First-principles data

| compound | symmetry | system | functional | remark | result |
|---|---|---|---|---|---|
| reaction 2 BiI3(s) = Bi2I6(g) | - | layered structure, space group R-3, 2 formula units per primitive cell | rev-vdW-DF2 | this method missed its lab check on differences between like compounds; probably too high, as the crystal has no thermal expansion or disorder | sublimation entropy at 298 K and 1 bar 249 J/(mol K) |
| thermal ALD of rhodium on Rh(111) with [RhCl(PF3)2]2 as the precursor and NH3 as the co-reactant | - | doses: 10 Pa for 2 s then 100 Pa for 10 s, with 5 s purges | a mean-field microkinetic model on optB88-vdW//rev-vdW-DF2 (worse than guessing on published processes) | this model missed its lab check; depends on steps whose barriers are unknown | lowest temperature of the ALD window (scanned from 50 to 400 °C) 325 °C; highest temperature of the ALD window (scanned from 50 to 400 °C) 375 °C |
| B at the Rh/TaN coincidence phase boundary, (111) plane of Rh against the Ta-terminated (0001) plane of WC-type TaN | - | one solute atom per 1.00 nm², matched at 16:13 surface cells, rotated by 13.9°, TaN strained by 1.5% and 1.5% | DFT (r2SCAN) | this method missed its lab check; an idealized interface, with no sites tried inside the TaN; the host has moments that may be an artifact; the conductor would break within itself first | Rice-Wang change in the work of separation per solute atom (negative if embrittling) (solute on the TaN fracture surface) 0.18 eV; change in the work of separation per area (solute on the TaN fracture surface) 0.03 J/m² |
| wurtzite BeO | P63mc | point defect Co_{Be} | DD-RSH-CAM | this method missed its lab check on levels | emission width at 300 K (electron capture at charge +1) 0.88 eV |